Calculated properties

We ran DFT-PBEsol on MgS3TeZn3 in P3m1, No. 156 and found that its θ_D from elastic constants is 292.8 K.
When FO2Pd in C222_1, No. 20 is calculated with DFT-PBEsol, the θ_D from elastic constants is 330.8 K.
When RhTa in Cmcm, No. 63 is calculated with PET-MAD-S 1.6 (machine-learned potential), the θ_D from elastic constants is 258.1 K.
We ran DFT-PBEsol on AgHfPdPt in I-4m2, No. 119 and found that its θ_D from elastic constants is 304.0 K.
We ran SevenNet-l3i5 (machine-learned potential) on K2MgSe4Zn2 in C2/m, No. 12 and found that its θ_D from elastic constants is 201.4 K.
We ran EAM (force field) on W2Co6Al3Cu in I4mm and found that its θ_D from elastic constants is 296.6 K.
We ran PET-OMat-S (machine-learned potential) on In2AlBAs4 in Amm2 and found that its θ_D from elastic constants is 282.3 K.
We ran PET-MAD-S 1.6 (machine-learned potential) on Cl5Fr2Na3 in C2/m, No. 12 and found that its θ_D from elastic constants is 157.8 K.